DFT results

Q: What does r²SCAN+rVV10 give for GaSiSb (Imm2)?
A: The V/N is 25.4 Å3/atom.

Task: estimate the r²SCAN result for indium aluminum nitride (In<sub>4</sub>AlN<sub>5</sub>) (P3m1).
Answer: V/N 14.5 Å3/atom

Q: What does r²SCAN give for a (112)-oriented surface of vanadium tungsten boride (VWB<sub>2</sub>) (I4<sub>1</sub>md)?
A: The specific surface energy is 3.09 J/m2.

Task: estimate the r²SCAN result for chromium iron phosphide (CrFe<sub>2</sub>P<sub>3</sub>) (P2<sub>1</sub>/c).
Answer: rigidity modulus 126 GPa and modulus of elasticity 297 GPa

Q: What does r²SCAN give for BiHg3Se4I (P63mc)?
A: The incompressibility is 21 GPa.

Q: What does DD-r²SCANH with spin-orbit coupling give for vanadyl arsenate (Cc)?
A: The offset of the lowest direct gap above the band gap computed with DD-r²SCANH is 0.00 eV.

Task: estimate the HSE result for LiSi<sub>2</sub>N<sub>3</sub> (Cc).
Answer: calculated E<sub>g</sub>^dir 6.03 eV

Task: estimate the r²SCAN+U result for Ca<sub>5</sub>MgFe<sub>4</sub>(CO<sub>2</sub>)<sub>2</sub>(CO<sub>3</sub>)<sub>12</sub> (P1).
Answer: formation energy per atom -1.97 eV/atom

Task: estimate the r²SCAN result for the (0001) surface of WRe3C2 (P3m1).
Answer: specific surface energy 3.66 J/m2

Q: What does r²SCAN give for calcium cadmium selenide (CaCdSe<sub>2</sub>) (Pnma)?
A: The formation energy per atom is -1.46 eV/atom.

Task: estimate the r²SCAN result for PtGaAlO5 (Cc).
Answer: V/N 10.0 Å3/atom

Task: estimate the the RPA on formation and cohesion (on r²SCAN's orbitals) result for orthorhombic iron ditelluride.
Answer: formation energy in the random phase approximation -0.23 eV/atom and cohesive energy in the random-phase approximation 3.12 eV/atom
Experiment gives it a formation enthalpy of -17.3 kcal/mol (ε, 298 K) and a cohesive energy of 3.02 eV per atom (atomization enthalpy at 298 K, from formation enthalpy).